DFT results

1. glassy InGaZnO4, H atom (of a hydroxyl; nearest O at 0.971 and 2.33 Å; its O has Ga at 2.01 Å (which has 5 O), Zn at 2.01 Å (4 O), Zn at 2.10 Å (5 O)) at interstitial H (charge +1; as a hydroxyl; nearest metals Ga at 2.4 Å, Zn at 2.4 Å, Zn at 2.5 Å, Zn at 2.8 Å and Ga at 2.9 Å): LAK on r2SCAN geometries (remark: such values missed their lab check, which had only other elements; a learned potential made the glass) quadrupole coupling C_Q of ²H 0.281 MHz, field-gradient asymmetry η 0.06
2. a-In–Ga–Zn–O with cation ratio In:Ga:Zn = 1:4:1, H atom (neighbours Ga at 1.70 Å (which has 3 O), Ga at 1.70 Å (3 O); nearest O at 2.69 and 2.73 Å) at an O vacancy holding one H (charge +1; as H on metal; the missing O was bonded to 1 In and 2 Ga; nearest metals Ga at 1.7 Å, Ga at 1.9 Å, In at 2.2 Å, Ga at 3.4 Å and In at 3.4 Å): r²SCAN (remark: such values missed their lab check, which had only other elements; a learned potential made the glass) quadrupole coupling C_Q of ²H 0.076 MHz, field-gradient asymmetry η 0.20
3. a-In–Ga–Zn–O with cation ratio In:Ga:Zn = 10:1:1, H atom (of a hydroxyl; nearest O at 0.983 and 1.83 Å; its O has In at 2.08 Å (which has 5 O), In at 2.21 Å (6 O)) at interstitial H (charge -1; as a hydroxyl; nearest metals In at 2.5 Å, In at 2.8 Å, In at 2.8 Å, Ga at 2.8 Å and Zn at 2.9 Å): HSE06 on r2SCAN geometries (remark: such values missed their lab check, which had only other elements; a learned potential made the glass; it may ionize in a larger cell; metals trap two of the electrons, and in HSE06 such forms are almost never as stable as charge +1; includes a lasting rearrangement of the glass) quadrupole coupling C_Q of ²H 0.239 MHz, field-gradient asymmetry η 0.07
4. a-In–Ga–Zn–O with cation ratio In:Ga:Zn = 1:1:4, H atom (of a hydroxyl; nearest O at 0.973 and 2.60 Å; its O has Zn at 1.98 Å (which has 5 O), Zn at 1.99 Å (4 O)) at interstitial H (charge -1; as a hydroxyl; nearest metals Zn at 2.2 Å, Zn at 2.4 Å, Zn at 2.4 Å, Ga at 2.6 Å and In at 2.9 Å): HSE06 on r2SCAN geometries (remark: such values missed their lab check, which had only other elements; a learned potential made the glass; it may ionize in a larger cell; metals trap two of the electrons, and in HSE06 such forms are almost never as stable as charge +1) quadrupole coupling C_Q of ²H 0.280 MHz, field-gradient asymmetry η 0.04
5. a-In–Ga–Zn–O with cation ratio In:Ga:Zn = 2:1:2, H atom (neighbours In at 1.92 Å (which has 5 O), Zn at 2.04 Å (3 O), In at 2.13 Å (5 O); nearest O at 2.33 and 2.60 Å) at an O vacancy holding one H (charge -1; as H on metal; the missing O was bonded to 2 In and 2 Zn; nearest metals Zn at 2.0 Å, In at 2.1 Å, In at 2.3 Å, Zn at 2.4 Å and Ga at 2.7 Å): LAK on r2SCAN geometries (remark: such values missed their lab check, which had only other elements; a learned potential made the glass; it may ionize in a larger cell; metals trap two of the electrons, and in HSE06 such forms are almost never as stable as charge +1) quadrupole coupling C_Q of ²H -0.031 MHz, field-gradient asymmetry η 0.86
6. a-In–Ga–Zn–O with cation ratio In:Ga:Zn = 5:1:6, H atom (neighbours Zn at 1.75 Å (which has 4 O), In at 1.89 Å (5 O); nearest O at 2.52 and 2.62 Å) at an O vacancy holding two H (charge 0; as two H on metals; the missing O was bonded to 2 In and 1 Ga; nearest metals Ga at 1.8 Å, In at 2.1 Å, Zn at 3.0 Å, In at 3.2 Å and Zn at 3.4 Å): HSE06 on r2SCAN geometries (remark: such values missed their lab check, which had only other elements; a learned potential made the glass; includes a lasting rearrangement of the glass) quadrupole coupling C_Q of ²H 0.042 MHz, field-gradient asymmetry η 0.76
7. a-GaZnO (Ga:Zn = 1:2), H atom (of a hydroxyl; nearest O at 0.993 and 1.63 Å; its O has Ga at 1.86 Å (which has 5 O), Zn at 2.17 Å (4 O), Zn at 2.28 Å (4 O)) at interstitial H (charge -1; as a hydroxyl; nearest metals Ga at 2.4 Å, Zn at 2.5 Å, Zn at 2.5 Å, Zn at 2.6 Å and Zn at 3.0 Å): LAK on r2SCAN geometries (remark: such values missed their lab check, which had only other elements; a learned potential made the glass; it may ionize in a larger cell; metals trap two of the electrons, and in HSE06 such forms are almost never as stable as charge +1) quadrupole coupling C_Q of ²H 0.207 MHz, field-gradient asymmetry η 0.07
8. a-InGaO (In:Ga = 3:1), H atom (neighbours In at 1.89 Å (which has 5 O), In at 2.04 Å (5 O); nearest O at 2.52 and 2.67 Å) at interstitial H (charge -1; as H on metal; nearest metals In at 1.9 Å, In at 2.0 Å, Ga at 2.8 Å, Ga at 3.2 Å and In at 3.4 Å): r²SCAN (remark: such values missed their lab check, which had only other elements; a learned potential made the glass; usually not the lowest form at this charge) quadrupole coupling C_Q of ²H 0.061 MHz, field-gradient asymmetry η 0.06
9. amorphous Ga-Zn oxide (Ga:Zn = 1:5), H atom (neighbours Zn at 1.72 Å (which has 3 O), Zn at 1.75 Å (3 O), Zn at 2.00 Å (2 O); nearest O at 2.49 and 2.79 Å) at an O vacancy holding one H (charge -1; as H on metal; the missing O was bonded to 4 Zn; nearest metals Zn at 1.4 Å, Zn at 1.6 Å, Zn at 1.8 Å, Zn at 2.2 Å and Zn at 3.6 Å): r²SCAN (remark: such values missed their lab check, which had only other elements; a learned potential made the glass; metals trap two of the electrons, and in HSE06 such forms are almost never as stable as charge +1) quadrupole coupling C_Q of ²H -0.038 MHz, field-gradient asymmetry η 0.14
10. a-In–Ga–Zn–O with cation ratio In:Ga:Zn = 3:1:1, H atom (neighbours In at 1.85 Å (which has 4 O), In at 1.87 Å (4 O); nearest O at 2.94 and 2.96 Å) at an O vacancy holding two H (charge 0; as two H on metals; the missing O was bonded to 3 In; nearest metals In at 2.0 Å, In at 2.2 Å, In at 2.5 Å, Zn at 2.6 Å and In at 3.6 Å): HSE06 on r2SCAN geometries (remark: such values missed their lab check, which had only other elements; a learned potential made the glass) quadrupole coupling C_Q of ²H 0.063 MHz, field-gradient asymmetry η 0.32
11. amorphous In-Ga oxide (In:Ga = 2:1), H atom (neighbours Ga at 1.93 Å (which has 4 O), In at 2.00 Å (5 O), In at 2.23 Å (3 O); nearest O at 2.45 and 2.52 Å) at an O vacancy holding one H (charge -1; as H on metal; the missing O was bonded to 3 In and 1 Ga; nearest metals In at 1.7 Å, Ga at 2.2 Å, In at 2.2 Å, Ga at 2.5 Å and Ga at 3.5 Å): LAK on r2SCAN geometries (remark: such values missed their lab check, which had only other elements; a learned potential made the glass; metals trap two of the electrons, and in HSE06 such forms are almost never as stable as charge +1) quadrupole coupling C_Q of ²H 0.032 MHz, field-gradient asymmetry η 0.81
12. a-In–Ga–Zn–O with cation ratio In:Ga:Zn = 5:1:3, H atom (neighbours In at 1.88 Å (which has 5 O); nearest O at 2.68 and 2.91 Å) at an O vacancy holding two H (charge 0; as two H on metals; the missing O was bonded to 3 In and 1 Zn; nearest metals In at 1.9 Å, In at 2.5 Å, In at 2.5 Å, Zn at 2.6 Å and In at 3.6 Å): r²SCAN (remark: such values missed their lab check, which had only other elements; a learned potential made the glass) quadrupole coupling C_Q of ²H 0.034 MHz, field-gradient asymmetry η 0.10
13. a-In–Ga–Zn–O with cation ratio In:Ga:Zn = 3:2:1, H atom (neighbours In at 1.73 Å (which has 4 O), In at 2.40 Å (6 O); nearest O at 2.47 and 2.50 Å) at an O vacancy holding two H (charge 0; as two H on metals; the missing O was bonded to 2 In and 1 Zn; nearest metals In at 2.0 Å, Zn at 2.3 Å, In at 2.4 Å, Ga at 2.8 Å and Ga at 3.4 Å): r²SCAN (remark: such values missed their lab check, which had only other elements; a learned potential made the glass) quadrupole coupling C_Q of ²H 0.057 MHz, field-gradient asymmetry η 0.09
14. a-In–Ga–Zn–O with cation ratio In:Ga:Zn = 2:3:1, H atom (of a hydroxyl; nearest O at 0.985 and 1.95 Å; its O has Ga at 2.02 Å (which has 5 O), Ga at 2.06 Å (5 O), Zn at 2.06 Å (5 O)) at interstitial H (charge +1; as a hydroxyl; nearest metals Ga at 2.6 Å, Zn at 2.6 Å, Ga at 2.6 Å, Ga at 2.9 Å and Ga at 3.3 Å): LAK on r2SCAN geometries (remark: such values missed their lab check, which had only other elements; a learned potential made the glass) quadrupole coupling C_Q of ²H 0.236 MHz, field-gradient asymmetry η 0.02
15. amorphous In-Ga-Zn oxide (In:Ga:Zn = 2:2:1), H atom (of a hydroxyl; nearest O at 1.020 and 1.54 Å; its O has In at 2.16 Å (which has 5 O), In at 2.24 Å (6 O), In at 2.30 Å (6 O)) at interstitial H (charge +1; as a hydroxyl; nearest metals In at 2.3 Å, In at 2.6 Å, In at 2.7 Å, In at 2.7 Å and Ga at 3.0 Å): r²SCAN (remark: such values missed their lab check, which had only other elements; a learned potential made the glass; includes a lasting rearrangement of the glass) quadrupole coupling C_Q of ²H 0.153 MHz, field-gradient asymmetry η 0.07
16. amorphous In-Ga-Zn oxide (In:Ga:Zn = 2:1:3), H atom (neighbours Zn at 1.61 Å (which has 3 O), Zn at 1.80 Å (4 O); nearest O at 2.76 and 2.91 Å) at an O vacancy holding one H (charge -1; as H on metal; the missing O was bonded to 1 In and 2 Zn; nearest metals Zn at 1.9 Å, Zn at 2.2 Å, In at 2.4 Å, In at 2.8 Å and Zn at 3.1 Å): LAK on r2SCAN geometries (remark: such values missed their lab check, which had only other elements; a learned potential made the glass; it may ionize in a larger cell; metals trap two of the electrons, and in HSE06 such forms are almost never as stable as charge +1) quadrupole coupling C_Q of ²H 0.061 MHz, field-gradient asymmetry η 0.44